Calculated properties

Q: What does HSE06@PBE give for O$_{9}$Si$_{3}$Y$_{2}$ (P6$_{3}$/mcm) (lattice fixed to that of La$_{2}$Si$_{3}$O$_{9}$)?
A: The calculated E$_{gap}$ is 6.13 eV.

Task: estimate the rSCAN result for YLaSi2O7 (C2).
Answer: calculated E$_{gap}$ 5.40 eV